PBE predicts that a lithium-for-germanium substitution (site 1 of 3) in ordered Sn<sub>0.25</sub>Ge<sub>0.75</sub>C in Pm, #6 (substituted fraction x = 1/12) has a substitution energy of 0.54 eV. SevenNet-0 (machine-learned potential) gives a manganese-for-nickel substitution in PtNiAl<sub>3</sub> in P3m1, #156 (substituted fraction x = 1/6) a substitution energy of 0.95 eV. revPBE predicts that a phosphorus-for-silicon substitution (site 4 of 8) in SnGe<sub>3</sub>Si<sub>8</sub> in P3m1, #156 (substituted fraction x = 1/24) (remark: doubtful: it includes the strain energy of another functional's geometry) has a substitution energy of 0.49 eV. LDA gives an antimony-for-molybdenum substitution in ordered W<sub>0.5</sub>Mo<sub>0.5</sub>SeTe in P-6m2, #187 (substituted fraction x = 1/4) (remark: doubtful: it includes the strain energy of another functional's geometry) a substitution energy of 2.99 eV. AM05 predicts that an arsenic-for-germanium substitution (site 2 of 2) in GeSi<sub>6</sub> in Cm, #8 (substituted fraction x = 1/6) (remark: doubtful: it includes the strain energy of another functional's geometry) has a substitution energy of 0.48 eV. LDA gives a silicon-for-phosphorus substitution in ordered In<sub>0.5</sub>Al<sub>0.5</sub>P<sub>0.5</sub>Sb<sub>0.5</sub> in R3m, #160 (substituted fraction x = 1/7) (remark: doubtful) a substitution energy of 1.53 eV. MACE-MPA-0 (machine-learned potential) gives Pb substituting for In (site 3 of 3) in In3Ga2AlSb6 in P3m1 (1 in 9) a substitution energy of 0.69 eV. PBEsol predicts that indium substituting for niobium in HfNbO4 in P-4m2, tetragonal (1 out of 4) has a substitution energy of 0.54 eV. PBEsol gives a selenium-for-nitrogen substitution (next to 6 Nb) in TaNb<sub>2</sub>N<sub>3</sub> in P-6m2, #187 (substituted fraction x = 1/12) a substitution energy of 4.76 eV. PBE predicts that a gold-for-palladium substitution in Pt<sub>3</sub>PdSi<sub>4</sub> in Pm, #6 (substituted fraction x = 1/4) has a substitution energy of 1.61 eV. PBEsol predicts that a phosphorus-for-oxygen substitution in ZrO<sub>2</sub> (zirconium(IV) oxide) in P4<sub>2</sub>/nmc, #137 (substituted fraction x = 1/16) has a substitution energy of 8.46 eV. PET-OMAD-S+D3(BJ) (machine-learned potential) predicts that Si substituting for In in InAlN2 in P3m1 (1 in 9) has a substitution energy of -3.45 eV. r²SCAN predicts that H substituting for N (site 3 of 3) in Hf4ZrN5 in C2/m (1 in 15) (remark: doubtful: it includes the strain energy of another functional's geometry) has a substitution energy of 3.41 eV. PBEsol predicts that a gallium-for-silicon substitution (site 6 of 9) in ordered Ge<sub>0.25</sub>Si<sub>0.75</sub> in Cm, #8 (substituted fraction x = 1/18) has a substitution energy of 0.45 eV. optB88-vdW predicts that a chlorine-for-boron substitution in AlB2-type zirconium boride in P6/mmm, #191 (substituted fraction x = 1/16) (remark: doubtful: it includes the strain energy of another functional's geometry) has a substitution energy of 6.73 eV. optB88-vdW gives a germanium-for-arsenic substitution in La<sub>6</sub>GaAs in P4/mmm, #123 (substituted fraction x = 1/4) (remark: doubtful: it includes the strain energy of another functional's geometry) a substitution energy of 0.75 eV. PBE predicts that a bismuth-for-hafnium substitution (4-fold site) in ordered HfSn<sub>0.5</sub>Si<sub>0.5</sub>O<sub>4</sub> in I-4m2, #119 (substituted fraction x = 1/4) (remark: doubtful: it includes the strain energy of another functional's geometry) has a substitution energy of 7.98 eV. LDA predicts that O substituting for N in wurtzite AlN in P63mc (1 in 24) (remark: doubtful: it includes the strain energy of another functional's geometry) has a substitution energy of 0.24 eV. PET-MAD-S 1.6 (machine-learned potential) predicts that As substituting for S in Na4CaCS in P-6m2 (1 in 4) has a substitution energy of 2.68 eV. PBE gives a carbon-for-nitrogen substitution in zinc-blende indium mononitride (substituted fraction x = 1/16) a substitution energy of 2.82 eV. PBEsol gives Sn substituting for Bi in Li6SbBi in R-3m (under -0.5% of biaxial strain in the (0001) plane ({111} on the underlying cubic axes), 1 in 4) (remark: doubtful) a substitution energy of 0.77 eV. PBE gives P substituting for S in Hf2CS in R-3m (1 in 7) a substitution energy of 0.46 eV. LDA gives a germanium-for-aluminum substitution (site 2 of 2) in In<sub>4</sub>Al<sub>2</sub>N<sub>5</sub>P in Cm, #8 (substituted fraction x = 1/4) (remark: doubtful: it includes the strain energy of another functional's geometry) a substitution energy of 2.79 eV. PET-OMat-S (machine-learned potential) predicts that a nitrogen-for-carbon substitution (4-fold site) in WSiC<sub>2</sub> in P6<sub>3</sub>mc, #186 (substituted fraction x = 1/16) has a substitution energy of -1.60 eV.